Simulation summary

DFT-r2SCAN predicts that rhombohedral Ti$_4$CO$_2$N [R$\bar{3}$m] has an energy of formation of -2.15 eV per atom. DFT-r2SCAN predicts that cubic ScCo$_3$B [Pm$\bar{3}$m] has a density of 6.89 g/cm³, an energy above competing phases of 98 meV/atom, a cohesive energy of 5.15 eV/atom and a states at Fermi level of 0.37 per eV per atom. r2SCAN, of the electrons alone, at long wavelengths gives orthorhombic hafnium carbodiimide (Hf(CN$_2$)$_2$) [Pbcn] a refractive index of 2.027 and a birefringence of 0.590. r2SCAN with spin-orbit coupling gives TaMoSe4 [Cm] a mean spin splitting at the Fermi level in r2SCAN of 146 meV. rev-vdW-DF2 predicts that Zr3I2Br4 [Cm] has a net moment of 0.00 μB per atom. the Wannier-Mott model (on r2SCAN's masses and permittivity) predicts that hexagonal NaZn$_4$SbTe$_3$ [P6$_3$mc] has a binding energy of the exciton by the Wannier-Mott model of 0.013 eV and a radius of the exciton by the Wannier-Mott model of 65.3 Å. DFT-r2SCAN predicts that spinel CuIn$_5$S$_8$ has a net moment of 0.00 μB per atom. PET-MAD, anharmonic (SCPH), static frequency at 300 K, on a structure that the potential relaxed and DFT didn't gives triclinic Na$_2$SbAsSe$_4$ [P1] (temperature: 300) a static frequency of the lowest optical mode at Γ at 300 K by SCPH in a learned potential of 44 cm⁻¹. DFT-r2SCAN gives hexagonal LiReN$_2$ [P6$_3$/mmc] a volume of 9.2 Å³ per atom. r2SCAN+rVV10 predicts that orthorhombic Na$_2$PdP$_2$ [Cmcm] has a volume of 20.9 Å³ per atom. a learned potential, Reuss's bound at 300 K, on a structure that the potential relaxed and DFT didn't predicts that orthorhombic Y$_2$Ni$_2$Sn [Immm] has a Reuss bulk modulus at 300 K by a learned potential of 93.5 GPa. DFT-r2SCAN predicts that monoclinic GaAsP$_2$O$_8$ [C2] has a volume of 13.3 Å³ per atom.